r2SCAN gives Sc diffusing along the (11-22)[1-100] STGB of hcp Ru (remark: this method missed its lab check) an energy of Sc in the substitutional position above its ground-state configuration there of 0.00 eV and an energy difference between the substitutional Sc–vacancy pair on Ru sites and the most stable state of Sc there of 1.52 eV.